Computed values

compound  case  theory  lattice constant a [Å]  cell length c [Å]  doped-site bond distance d_avg, averaged over the 3 nearest neighbours [Å]  per-atom volume change ΔV/V0 [%]
shandite Sn2Ni3S2  Cl replacing S (Cl_S), 1 out of 8  DFT-PBEsol  5.435  13.08  2.237  0.794